According to HSE06 on r2SCAN geometries, an O atom (bonded to 2 In and 1 Zn; 3.38 Å from the defect) at an O vacancy (charge 0; the missing O was bonded to 1 In, 1 Ga and 1 Zn; nearest metals In at 1.8 Å, Zn at 1.9 Å, Ga at 2.3 Å, In at 2.9 Å and In at 3.5 Å) in am-InGaZnO4 (remark: such values missed their lab check; a learned potential made the glass) has an oxygen-17 quadrupolar coupling C_Q of 5.43 MHz.